Computed values

When La$_{4}$PdGa$_{12}$ (Im-3m) is calculated with r²SCAN, the theoretical density is 7.06 g/cm^3, the decomposition energy (negative if stable) is 94 meV/atom, the energy of cohesion is 3.80 eV atom⁻¹ and the density of states at the Fermi energy is 0.26 per eV per atom.
When HfRh (Pm-3m) is calculated with r²SCAN, the bulk modulus B$_{0}$ is 189 GPa.